Calculations on the O atom (of those within 4 Å) whose 1s level changes most at an O vacancy (charge +2) in underdense amorphous InGaZnO$_4$ of density 5.53 g/cm³ with HSE06 on r2SCAN geometries (remark: such values missed their lab check; a learned potential made the glass; some sites include a lasting rearrangement of the glass) yield a size of the quadrupole coupling C_Q of ¹⁷O (mean over the 4 sites where it's bonded to 1 In, 1 Ga and 1 Zn) of 4.94 MHz and a size of the quadrupole coupling C_Q of ¹⁷O (mean over the 4 sites where it's bonded to 1 In, 1 Ga and 2 Zn) of 3.27 MHz.
With r2SCAN+rVV10, we obtain for a free-standing ZrO$_2$ slab (parent phase: polar orthorhombic Pca21, orientation: (110), cation layers: 8) (bulk P along [001], 3 surface oxygen per face per 37 Å² cell replaced, each by 2 fluorine atoms) (remark: not checked against measurements; it may have no barrier to the lower form; only metastable) an effective coordination number (ECoN) of cation layer 1 from the higher-vacuum-level surface of 5.8, an effective coordination number (ECoN) of cation layer 2 from the higher-vacuum-level surface of 6.5, an effective coordination number (ECoN) of cation layer 3 from the higher-vacuum-level surface of 6.8, an effective coordination number (ECoN) of cation layer 4 from the higher-vacuum-level surface of 6.4, an effective coordination number (ECoN) of cation layer 5 from the higher-vacuum-level surface of 6.5 and an effective coordination number (ECoN) of cation layer 6 from the higher-vacuum-level surface of 6.7.
With r2SCAN ΔSCF on r2SCAN+rVV10 geometries, we obtain for a Si atom (in HI2Si; bonded to H and 2 I, and to O of the surface) of reacted SiH2I2 (split into HI2Si (on O) and H (on Si)) on amorphous SiO$_2$ after drying, with 1.4 free OH/nm² and exposed, strained Si centers (adsorbate coverage of 0.69 per nm²) (remark: its lab check passed, but had no case like this; one small patch, and a learned potential made the glass; the surface is metastable, as it has a lower form; other products may be lower) a binding energy E$_b$ of the silicon 2p3/2 level with respect to the vacuum level of the surface without adsorbates (calibrated to one measured line) of 107.92 eV, a Si 2p3/2 CLS relative to the substrate component of -0.89 eV, an initial-state component of the Si 2p3/2 binding energy shift with respect to the substrate line of -0.13 eV and a final-state contribution to the Si 2p3/2 core-level shift relative to the substrate peak of -0.76 eV.
With optB88-vdW//rev-vdW-DF2, we obtain for the reaction Mo(N(CH3)2)(NH)* → Mo(HN(CH3)2)N* on Mo/N-terminated β-Mo2N(001) (remark: this method puts whole depositions too far uphill; the program warned about an electronic state) a ΔE of reaction with adsorbates at infinite separation of 0.71 eV.
With HSE06, we obtain for an O vacancy near the interface of amorphous HfO2 on amorphous InGa3Zn2O8 (0.9 Å into the amorphous HfO2 from interface 2, total charge +1, reaction: H in the O vacancy → the vacancy + H on a nearby anion) (remark: one path at one site in one model; not checked against measurements) a forward activation energy of 1.63 eV.
With RPBE, we obtain for carbon interstitial at the Σ75 asymmetric grain boundary (3 -4 0)/(2 -11 10) in face-centered cubic iridium, misorientation angle 52.2° (site 19 of 160, sorted from most to least stable with an ML potential, 0.9 solute atoms nm⁻²) (remark: not checked against measurements) an E$_{seg}$ relative to the most stable site in bulk Ir (negative if bound) of -1.22 eV.
Calculations on one Ru atom on an ideal, vacancy-free InSe ML membrane (freestanding) with r2SCAN+rVV10 (remark: this method missed its lab check; may not be converged) yield a transition-state energy for penetration relative to the free atom of -1.54 eV and an E$_f$ of the penetration transition state (μ_Ru = bulk Ru) of 5.13 eV.
With r2SCAN+rVV10, we obtain for the MgO(100)-supported Ru_2 cluster (bare support) (lowest-lying isomer found, unreacted with the support) (remark: this method missed its lab check) a binding energy per atom relative to isolated adatoms (positive = bound) of 1.29 eV, a single-atom removal energy, referenced to an isolated adatom on the surface of 2.58 eV, a formation energy per atom relative to the bulk metal of 4.05 eV and an average binding energy per atom of the supported cluster, free-atom reference (positive = bound) of 2.62 eV.
With r2SCAN+rVV10, we obtain for a rhenium film strained to the in-plane lattice constant of bare TaC(100) an epitaxial strain relative to bcc (100) at the same volume per atom (positive = tensile) of 2.3 %.
Calculations on the reaction iPrOH → OiPr* + H* (by O-H scission, with the H going to the surface's N; iPrOH = isopropanol) on clean TiN(100) (slab cell with a surface area of 1.16 nm²) with RPBE//r2SCAN+rVV10 (remark: not checked against measurements; its electronic state is in doubt) yield a reaction energy with the products still adsorbed, referenced to the separated reactants of 0.15 eV.
With one-shot HSE06 on r2SCAN+rVV10 orbitals and geometries, we obtain for a free-standing (0001) film of 5 cation layers cut from layered hexagonal (P63/mmc) AlN (3.3 x 3.3 x 4.1 Å reference cell for hkl, uncovered surfaces) (remark: this method missed its lab check; the k-mesh can miss a band edge) a bulk-referenced ionization potential (average of the two surfaces) of 5.58 eV.
With PBE0-D3(BJ)//ωB97X-D3(BJ), we obtain for the gas-phase dissociative ionization e⁻ + IrMe(CO) → Ir(CO)⁺ + CH3 + 2 e⁻ (remark: not checked against measurements; includes a large, rough spin-orbit shift) a minimum energy thermochemically required for the reaction at 0 K of 10.95 eV.
With ωB97X-D3(BJ), we obtain for the transition state of the gas-phase ligand exchange AlH(CH3)2 + SiH3N(CH3)2 → AlH(N(CH3)2)(CH3) + SiH3CH3 (on the S = 0 spin surface) an imaginary-mode wavenumber (magnitude) of 292 cm-1, an aluminum–silicon interatomic distance for the additional bond joining the reactants of 2.76 angstrom, an order of the additional aluminum-silicon bond between the two reacting species from Mayer analysis of 0.16 and a Hirshfeld partial charge summed over the first reactant's atoms of 0.00 e.
With optB88-vdW//rev-vdW-DF2, we obtain for the reaction CO* → C* + O* on Ni-terminated δ-Ni2Si(100) (axes b < a < c) (remark: not checked against measurements) a ΔE of reaction with adsorbates at infinite separation of 1.38 eV.
Calculations on H$_{i}$–Mg$_{Si}$ in β-Si$_3$N$_4$ (P6$_3$/m) (charge -1, C1 symmetry, local vibrational mode: the 2nd highest of 3 found about its light atoms, a bend or wag of H across its bond to N) with HSE06 at r2SCAN's lattice (remark: further local modes may be missing) yield a harm. freq. of 1369 cm-1.
Calculations on B-doped rocksalt AlN with 8.33% of the cation sites substituted (unstressed, disorder represented by a single Al$_{44}$B$_4$N$_{48}$ quasirandom cell) with r2SCAN+rVV10 (remark: this method missed its lab check) yield an energy relative to the wurtzite phase of 373.1 meV per formula unit.